Computed values

When HfRhIn5 (space group P4/mmm, #123) is calculated with DFT-HSE06, the cell volume per atom is 21.4 Å^3/atom.
When Al2ZrO5 (space group Cmcm, #63) is calculated with DFT-r2SCAN, the hole conductivity effective mass (directional harmonic mean) is 1.183 m0, the Voigt–Reuss–Hill shear modulus is 77.35 GPa, the Hill Young's modulus E_H is 201.6 GPa, the Voigt-Reuss-Hill Poisson ratio ν_VRH is 0.303 and the polycrystalline longitudinal sound velocity is 8.082 km/s.